[HSE06-D3(BJ)//r2SCAN+rVV10] Cl-terminated Si(110), reaction GeH4(g) + Cl* → GeH3* + HCl(g) (exchange with a surface group; the two bonds swap partners) at a surface Si atom, in-plane supercell area 1.25 nm² (remark: not checked against measurements; includes a rearrangement after desorption; includes the strain of a crowded layer): desorption energy of the gaseous product = -2.25 eV
[a collision-limit estimate on r2SCAN-D4//PBE0-D3(BJ)] gas-phase reaction SiF3(OH) → SiF3 + OH (remark: not checked against measurements): log10 of an upper bound on the high-pressure rate constant in s⁻¹ (200 °C) = -43.5, log10 of an upper bound on the high-pressure rate constant in s⁻¹ (300 °C) = -32.8, log10 of an upper bound on the high-pressure rate constant in s⁻¹ (400 °C) = -25.3
[RPBE-D3//r2SCAN+rVV10] SiCl₄ on unpassivated In₀.₅Ga₀.₅As(110), coverage 0.69 per nm², reacted: split into SiCl3 (on As) and Cl (on Ga), 1 Si-Cl bond opened (remark: the same calculation in r2SCAN+rVV10 missed its lab check; the alloy is an ordered stand-in; other products may be lower): reactive adsorption energy from the gas (negative if exothermic) = -1.25 eV
[B2GP-PLYP-D3(BJ)//ωB97X-D3(BJ)] gas-phase dissociative electron attachment e⁻ + MoMe(CO) → MoMe⁻ + CO (remark: not checked against measurements; spin-contaminated): thermochemical threshold energy at 0 K = 0.53 eV
[rev-vdW-DF2 + harmonic transition-state theory] S out-diffusion at the Ni/Si-terminated NiSi(111) surface, axes b < a < c, 1.3 S atoms/nm², from its most stable site up to 2.15 Å deep to that on the surface (remark: not checked against measurements; a whole plane shifted sideways, so it may depend on the slab's size; metastable, as a structure with a displaced host atom lies over 1 eV lower; rough, as the saddle is mainly a motion of other atoms; the saddle leads to a state with a displaced host atom; almost no barrier, so only a formal rate): log10 of the rate constant in s⁻¹ (200 °C) = 13.0, log10 of the rate constant in s⁻¹ (300 °C) = 13.1, log10 of the rate constant in s⁻¹ (400 °C) = 13.1
[transition-state theory on rev-vdW-DF2//r2SCAN+rVV10] ZnF2(110), ligand transfer F* + Si(CH3)4 → CH3* + SiF(CH3)3, which hands CH3 to a top Zn atom (originally bonded to 5 F), 1.65 nm² cell (remark: r2SCAN+rVV10 missed its lab check on barriers): log10 of the rate constant of crossing the barrier in s⁻¹ (from the adsorbed state, 150 °C) = -5.8, log10 of the rate constant of crossing the barrier in s⁻¹ (from the adsorbed state, 250 °C) = -2.2, log10 of the rate constant of crossing the barrier in s⁻¹ (from the adsorbed state, 350 °C) = 0.2
[ωB97M-V/SMD//B3LYP-D4 with 12 explicit outer waters] aqueous dissociation ([ZrCl(OH)(H₂O)₆]^2+ = [ZrCl(OH)₂(H₂O)₃]^+ + 2 H₂O + H^+) (remark: this method missed its lab check; the method's mean absolute error on like measurements is 1.6 log units): pKa at 25 °C = 1.7, standard Gibbs energy of reaction at 25 °C = 9.5 kJ/mol
[rev-vdW-DF2//r2SCAN+rVV10] clean (110) surface of tungsten, reaction MoCp2H2 → MoH(C5H5)2* + H* (MoCp2H2 = bis(cyclopentadienyl)dihydridomolybdenum) at a full inhibitor layer of butanethiol (bound by BuSH → C4H9* + S* + ½ H2; 2.7 per nm²), in-plane cell area 1.48 nm² (remark: not checked against measurements; a spectator ligand has slipped on or left its metal; an unconfirmed saddle; the inhibitors move aside, over an unknown barrier; the top may be a constrained point on the way into the layer): transition-state energy (relative to the separated reactants) = 0.16 eV, activation barrier (from the adsorbed state) = 0.80 eV, shift of the transition-state energy by the inhibitor (inhibited less uninhibited surface, each at its best site) = 4.63 eV
[r2SCAN on HSE06 geometries] monoclinic HfO2 in P21/c, N on O's site, charge +2, spin 1/2, on the O site with 3 Hf at a mean 2.08 Å, about C1 symmetry, nucleus: N with 1 O at 1.39 Å and 2 Hf at 2.14 to 2.24 Å, part of the defect and with the most spin: quadrupole coupling eQVzz/h of ¹⁴N = -7.10 MHz, net spin on the atom (in its Voronoi cell) = 0.766 electrons
[rev-vdW-DF2] the reaction Al(C2H5)2* + TiCl4* → Al(C2H5)2Cl* + TiCl3* on Al-terminated Al3Ti(110): Ti-Cl distance in the transition state (breaking bond) = 3.50 Å, Al-Cl distance in the transition state (forming bond) = 2.58 Å, magnitude of the transition state's imaginary frequency (rigid slab) = 61 cm-1, net Bader charge on the adsorbate in the transition state = -1.74 e, zero-point correction to the forward barrier = -0.02 eV
[scalar-relativistic r2SCAN] Sr + Ba system (two neutral atoms in free space), lowest-lying state found, central collision (b = 0), energy in the centre-of-mass frame (remark: not checked against measurements): distance of closest approach (at 1000 eV) = 0.704 Å, distance of closest approach (at 3000 eV) = 0.499 Å
[r2SCAN+rVV10//rev-vdW-DF2] CH₃CCHC(CH₃)O on Al/Co-terminated CoAl(110) (remark: the same calculation in rev-vdW-DF2 missed its lab check; the slab's lower magnetic state isn't used): formation energy (against CH4(g), H2O(g) and H2(g)) = 4.30 eV